DFT results

r2SCAN+rVV10 predicts that InNpCl5 [C2/c] has a magnetization M of 0.00 μ_B/atom. r2SCAN+rVV10 gives AgAlCl5 [C2/c] a magnetization M of 0.00 μ_B/atom. DFT (r2SCAN) gives CoNi3 [P4/nmm, No. 129] a magnetization M of 1.00 μ_B/atom. In the lab, Co0.25Ni0.75 (alloy, Fm-3m) shows a saturation moment per atom of 0.89 μB. DFT (r2SCAN) gives LaMnC2 [Cc] a magnetization M of 0.57 μ_B/atom. r2SCAN+rVV10 gives Cu6MnTaTe8 [P-4m2, No. 115] a magnetization M of 0.00 μ_B/atom. DFT (r2SCAN) predicts that Li3Pb2US6 [C2/m] has a magnetization M of 0.00 μ_B/atom. DFT (r2SCAN) gives Mn2Ru3Ga [Cmmm, No. 65] a magnetization M of 0.00 μ_B/atom. DFT (r2SCAN) gives CrCoNi [Imm2] a magnetization M of 0.00 μ_B/atom. DFT (r2SCAN) gives Cu2FeGeS4 [I-4, No. 82] a magnetization M of 0.00 μ_B/atom. r2SCAN+U+rVV10 predicts that Cs3Cu2MnBr9 [P-3m1, No. 164] has a magnetization M of 0.20 μ_B/atom. DFT (r2SCAN) predicts that Sc3TiCu4 [P4/mmm, No. 123] has a magnetization M of 0.00 μ_B/atom. DFT (r2SCAN) predicts that Sc4FeAl [C2/c, No. 15] has a magnetization M of 0.00 μ_B/atom. DFT (r2SCAN) predicts that URh5Zn2 [I4/mmm] has a magnetization M of 0.06 μ_B/atom. r2SCAN+rVV10 predicts that Rb3PaU2S6 [C2/m] has a magnetization M of 0.00 μ_B/atom. DFT (r2SCAN) predicts that Sr6PdCu [R-3] has a magnetization M of 0.03 μ_B/atom. DFT (r2SCAN) gives Ti3Cu2Au2 [I4/mmm] a magnetization M of 0.00 μ_B/atom. r2SCAN+rVV10 gives CaAg4Br8 [R-3m, No. 166] a magnetization M of 0.15 μ_B/atom. r2SCAN+rVV10 predicts that C10H12CuN6S2 [P21/c] has a magnetization M of 0.03 μ_B/atom. DFT (r2SCAN) gives CoAl3 [Cmcm, No. 63] a magnetization M of 0.00 μ_B/atom. r2SCAN+U predicts that Na2MnRuO6 [P21/c, No. 14] has a magnetization M of 0.11 μ_B/atom. r2SCAN+U gives Fe7(P6TeO24)(PO4)6 [P1, No. 1] a magnetization M of 0.00 μ_B/atom. DFT (r2SCAN) gives BaCoZn2Ge [P4/mmm, No. 123] a magnetization M of 0.19 μ_B/atom. DFT (r2SCAN) predicts that Na2Cu2CrTe4 [C2/m] has a magnetization M of 0.00 μ_B/atom. r2SCAN+U gives NaMnF3 [R3c] a magnetization M of 0.00 μ_B/atom.